Calculated properties

compound	symmetry	case	functional	mean distance to the nearest neighbour [Å]	distance between the film's outermost nuclei [Å]	shortest distance between two atoms [Å]
Ca<sub>2</sub>SnO<sub>4</sub>(010) surface	Pbam	4.8 Å thick layer	PBEsol	2.098	3.519	2.033